Within r2SCAN, monoclinic La8PtSn2 intermetallic (No. 12) is found to have an absorption of a small sphere in water (400 to 700 nm) of 18 μm²/μm³ and an absorption of a small sphere in water (700 to 1350 nm) of 4.9 μm²/μm³. monoclinic LiSbPo2 (No. 15) was studied in r2SCAN+rVV10, where its absorption of a small sphere in water (400 to 700 nm) equals 16 μm²/μm³ and its absorption of a small sphere in water (700 to 1350 nm) equals 3.3 μm²/μm³. tetragonal rhodium iridium indium boride Rh2IrInB (No. 123) was studied in r2SCAN, where its absorption of a small sphere in water (400 to 700 nm) equals 14 μm²/μm³ and its absorption of a small sphere in water (700 to 1350 nm) equals 2.9 μm²/μm³. SrNi2Cu4 (I4/mmm) was studied in r2SCAN, where its absorption of a small sphere in water (400 to 700 nm) equals 18 μm²/μm³ and its absorption of a small sphere in water (700 to 1350 nm) equals 5.2 μm²/μm³. Within r2SCAN, monoclinic Cu4Au3Ga2 intermetallic (No. 12) is found to have an absorption of a small sphere in water (400 to 700 nm) of 22 μm²/μm³ and an absorption of a small sphere in water (700 to 1350 nm) of 2.6 μm²/μm³. orthorhombic Cu3Ag intermetallic (No. 63) was studied in r2SCAN, where its absorption of a small sphere in water (400 to 700 nm) equals 31 μm²/μm³ and its absorption of a small sphere in water (700 to 1350 nm) equals 0.79 μm²/μm³. Within r2SCAN, trigonal lanthanum yttrium nickel germanide LaYNi2Ge2 (No. 164) is found to have an absorption of a small sphere in water (400 to 700 nm) of 27 μm²/μm³ and an absorption of a small sphere in water (700 to 1350 nm) of 5.6 μm²/μm³. Pd2AuGa (P4/mmm) was studied in r2SCAN, where its absorption of a small sphere in water (400 to 700 nm) equals 14 μm²/μm³ and its absorption of a small sphere in water (700 to 1350 nm) equals 2.4 μm²/μm³. Within r2SCAN, rhombohedral Mg4Pt2Au intermetallic (No. 166) is found to have an absorption of a small sphere in water (400 to 700 nm) of 18 μm²/μm³ and an absorption of a small sphere in water (700 to 1350 nm) of 3.6 μm²/μm³. Within r2SCAN, monoclinic strontium gallium germanide Sr2Ga2Ge (No. 12) is found to have an absorption of a small sphere in water (400 to 700 nm) of 17 μm²/μm³ and an absorption of a small sphere in water (700 to 1350 nm) of 6.3 μm²/μm³. La2GeSi (Cmc21) was studied in r2SCAN, where its absorption of a small sphere in water (400 to 700 nm) equals 13 μm²/μm³ and its absorption of a small sphere in water (700 to 1350 nm) equals 6.1 μm²/μm³. Within r2SCAN, rhombohedral Sc4Pd2AgAu intermetallic (No. 166) is found to have an absorption of a small sphere in water (400 to 700 nm) of 29 μm²/μm³ and an absorption of a small sphere in water (700 to 1350 nm) of 7.9 μm²/μm³. Within r2SCAN, RhPd2Cu (R3m) is found to have an absorption of a small sphere in water (400 to 700 nm) of 13 μm²/μm³ and an absorption of a small sphere in water (700 to 1350 nm) of 3.1 μm²/μm³. CoPtSi4 (P4/mmm) was studied in r2SCAN, where its absorption of a small sphere in water (400 to 700 nm) equals 14 μm²/μm³ and its absorption of a small sphere in water (700 to 1350 nm) equals 9.6 μm²/μm³. cubic LaYRh4 intermetallic (No. 216) was studied in r2SCAN, where its absorption of a small sphere in water (400 to 700 nm) equals 13 μm²/μm³ and its absorption of a small sphere in water (700 to 1350 nm) equals 3.1 μm²/μm³. Within r2SCAN, RbC8 (Fddd) is found to have an absorption of a small sphere in water (400 to 700 nm) of 29 μm²/μm³ and an absorption of a small sphere in water (700 to 1350 nm) of 12 μm²/μm³. Within r2SCAN, δ-HgTi3 (No. 221) is found to have an absorption of a small sphere in water (400 to 700 nm) of 16 μm²/μm³ and an absorption of a small sphere in water (700 to 1350 nm) of 4.6 μm²/μm³. Within r2SCAN, Ti8RhPd3 (P4/mmm) is found to have an absorption of a small sphere in water (400 to 700 nm) of 15 μm²/μm³ and an absorption of a small sphere in water (700 to 1350 nm) of 3.9 μm²/μm³. Within r2SCAN, tetragonal MoZn5Al8 intermetallic (No. 119) is found to have an absorption of a small sphere in water (400 to 700 nm) of 7.7 μm²/μm³ and an absorption of a small sphere in water (700 to 1350 nm) of 3.1 μm²/μm³. Within r2SCAN, tetragonal IrSrGe2Si (No. 107) is found to have an absorption of a small sphere in water (400 to 700 nm) of 19 μm²/μm³ and an absorption of a small sphere in water (700 to 1350 nm) of 4.2 μm²/μm³. triclinic barium platinum boride BaPt6B3 (No. 1) was studied in r2SCAN, where its absorption of a small sphere in water (400 to 700 nm) equals 16 μm²/μm³ and its absorption of a small sphere in water (700 to 1350 nm) equals 5.2 μm²/μm³. Within r2SCAN, tetragonal Sc4Ir3Pt intermetallic (No. 123) is found to have an absorption of a small sphere in water (400 to 700 nm) of 24 μm²/μm³ and an absorption of a small sphere in water (700 to 1350 nm) of 3.7 μm²/μm³. Within r2SCAN, LuRhGe (Pnma) is found to have an absorption of a small sphere in water (400 to 700 nm) of 15 μm²/μm³ and an absorption of a small sphere in water (700 to 1350 nm) of 6.2 μm²/μm³. Within r2SCAN, monoclinic titanium tin sulfide Ti2SnS4 (No. 12) is found to have an absorption of a small sphere in water (400 to 700 nm) of 17 μm²/μm³ and an absorption of a small sphere in water (700 to 1350 nm) of 9.1 μm²/μm³. orthorhombic yttrium scandium phosphide YSc3P4 (No. 65) was studied in r2SCAN, where its absorption of a small sphere in water (400 to 700 nm) equals 13 μm²/μm³ and its absorption of a small sphere in water (700 to 1350 nm) equals 4.0 μm²/μm³. Within r2SCAN, tetragonal lithium platinum aluminum germanide Li4Pt2AlGe (No. 115) is found to have an absorption of a small sphere in water (400 to 700 nm) of 41 μm²/μm³ and an absorption of a small sphere in water (700 to 1350 nm) of 2.1 μm²/μm³. orthorhombic titanium oxide Ti3O (No. 65) was studied in r2SCAN, where its absorption of a small sphere in water (400 to 700 nm) equals 13 μm²/μm³ and its absorption of a small sphere in water (700 to 1350 nm) equals 4.2 μm²/μm³. shandite-type Sn2Ni3S2 was studied in r2SCAN, where its absorption of a small sphere in water (400 to 700 nm) equals 16 μm²/μm³ and its absorption of a small sphere in water (700 to 1350 nm) equals 5.9 μm²/μm³. tetragonal VMoRu2 intermetallic (No. 123) was studied in r2SCAN, where its absorption of a small sphere in water (400 to 700 nm) equals 7.0 μm²/μm³ and its absorption of a small sphere in water (700 to 1350 nm) equals 2.2 μm²/μm³. V2Fe3Ge (P63/mmc) was studied in r2SCAN, where its absorption of a small sphere in water (400 to 700 nm) equals 12 μm²/μm³ and its absorption of a small sphere in water (700 to 1350 nm) equals 4.6 μm²/μm³. Within r2SCAN+rVV10, trigonal nickel tin telluride Ni2SnTe3 (No. 164) is found to have an absorption of a small sphere in water (400 to 700 nm) of 17 μm²/μm³ and an absorption of a small sphere in water (700 to 1350 nm) of 4.4 μm²/μm³. tetragonal BaAuIn5 intermetallic (No. 123) was studied in r2SCAN, where its absorption of a small sphere in water (400 to 700 nm) equals 15 μm²/μm³ and its absorption of a small sphere in water (700 to 1350 nm) equals 3.0 μm²/μm³.